Calculated properties

[DFT-LDA] GaAlB2N4 (space group P3m1, trigonal), (11-20)-oriented surface, t_film = 5.8 Å: surface energy = 0.84 J/m²
[r2SCAN meta-GGA] ZrTiGe2Si2 (space group C2, monoclinic), (100)-oriented surface, t_film = 6.6 Å: surface energy = 1.58 J/m²
[DFT (PBE)] ZrNbN2 (space group P-6m2), (11-20) surface, 9.2 Å film: surface energy = 2.30 J/m²
[DFT (PBEsol)] CeTiS2 (space group R-3m, rhombohedral), (11-20)-oriented surface, t_film = 3.7 Å: surface energy = 1.11 J/m²
[DFT (PBE)] HfTiNbN3 (space group I4mm), (110) surface, 4.4 Å film (remark: doubtful: it includes the strain energy of another functional's geometry): surface energy = 1.26 J/m²
[DFT (PBE)] MoPAs (space group Cmc21), (010) surface, 5.8 Å film: surface energy = 0.94 J/m²
[PBE+D4] InAlCTe (space group R3m), (11-20) surface, 5.3 Å film (remark: doubtful: it includes the strain energy of another functional's geometry): surface energy = 0.70 J/m²
[EAM (force field)] FeCoNi2 (space group Pmmm), (110) surface, 6.0 Å film: surface energy = 1.72 J/m²
[DFT (PBE)] layered hexagonal aluminum nitride, (10-10)-oriented surface, t_film = 11.5 Å: surface energy = 1.84 J/m²
[DFT (PBEsol)] C54-titanium disilicide, (001)-oriented surface, t_film = 10.6 Å: surface energy = 2.13 J/m²
[MACE-MPA-0 (machine-learned potential)] AgCuAl3 (space group P3m1, trigonal), (11-20)-oriented surface, t_film = 6.3 Å: surface energy = 0.83 J/m²
[DFT (PBE)] rock-salt hafnium carbide (space group Fm-3m, cubic), (001)-oriented surface, t_film = 11.4 Å (remark: doubtful: it includes the strain energy of another functional's geometry): surface energy = 1.73 J/m²; vs experiment: HfC (phase not stated): mean surface energy 1.825 J/m² (1773 K, multiphase equilibrium)
[rev-vdW-DF2] NaCl-type tin selenide, (110)-oriented surface, t_film = 10.5 Å: surface energy = 0.55 J/m²
[DFT (PBE)] PtNiGe2 (space group P21/m), (010) surface, 7.2 Å film (remark: doubtful: it includes the strain energy of another functional's geometry): surface energy = 1.29 J/m²
[DFT (PBEsol)] YInN2 (space group I41/amd, tetragonal), (001)-oriented surface, t_film = 9.3 Å: surface energy = 1.12 J/m²
[PET-OMAD-S (machine-learned potential)] rock-salt TiC (space group Fm-3m), (001) surface, 17.2 Å film: surface energy = 1.96 J/m²; vs experiment: TiC (Fm-3m): mean surface energy 1.19 J/m² (polycrystal)
[MACE-MPA-0 (machine-learned potential)] LiAg2Ge (space group Fm-3m, cubic), (110)-oriented surface, t_film = 6.8 Å: surface energy = 0.70 J/m²
[DFT (PBEsol)] calcium hydride (space group Fm-3m, cubic), (110)-oriented surface, t_film = 5.7 Å: surface energy = 0.66 J/m²
[PET-OMAD-S (machine-learned potential)] ZnAl3C3 (space group R3m, rhombohedral), (11-20)-oriented surface, t_film = 8.4 Å: surface energy = 1.87 J/m²
[DFT-LDA] FeNiB2 (space group Pmc21, orthorhombic), (010)-oriented surface, t_film = 11.7 Å (remark: doubtful: it includes the strain energy of another functional's geometry): surface energy = 3.37 J/m²
[DFT (PBE)] In2Al3As5 (space group I-4m2, tetragonal), (100)-oriented surface, t_film = 8.3 Å (remark: doubtful: it includes the strain energy of another functional's geometry): surface energy = 0.58 J/m²
[DFT (PBE)] WMoSi4 (space group C2/m, monoclinic), (100)-oriented surface, t_film = 8.1 Å (remark: doubtful: it includes the strain energy of another functional's geometry): surface energy = 2.37 J/m²
[PW91] Cr2PAs (space group Pmn21, orthorhombic), (100)-oriented surface, t_film = 6.2 Å (remark: doubtful: it includes the strain energy of another functional's geometry): surface energy = 1.80 J/m²
[DFT (PBEsol)] NiRu (space group P4/mmm), (110) surface, 10.9 Å film: surface energy = 2.97 J/m²
[DFT (PBE)] CdZnSeTe (space group P3m1, trigonal), (11-20)-oriented surface, t_film = 4.3 Å (remark: doubtful: it includes the strain energy of another functional's geometry): surface energy = 0.17 J/m²
[DFT (PBE)] cadmium sulfide (space group P63/mmc, hexagonal), (11-20)-oriented surface, t_film = 15.3 Å: surface energy = 0.34 J/m²
[PET-MAD-S 1.6 (machine-learned potential)] InGa2Sb3 (space group I-4m2, tetragonal), (100)-oriented surface, t_film = 8.8 Å: surface energy = 0.51 J/m²
[DFT (PBE)] Zr2Ti2NbN5 (space group C2/m, monoclinic), (100)-oriented surface, t_film = 9.1 Å: surface energy = 2.51 J/m²
[PET-MAD-S 1.6 (machine-learned potential)] La3ScIn2 (space group P-3m1, trigonal), (10-10)-oriented surface, t_film = 4.8 Å: surface energy = 0.95 J/m²
[PET-MAD-S 1.6 (machine-learned potential)] Cu2ZrP2 (space group P-3m1, trigonal), (0001)-oriented surface, t_film = 12.2 Å: surface energy = 0.83 J/m²
[RPBE] Ge2SSe (space group Cm, monoclinic), (010)-oriented surface, t_film = 5.8 Å (remark: doubtful: it includes the strain energy of another functional's geometry): surface energy = 0.14 J/m²
[PET-OMat-S (machine-learned potential)] RuIrSi4 (space group R-3m, rhombohedral), (11-20)-oriented surface, t_film = 7.7 Å: surface energy = 1.27 J/m²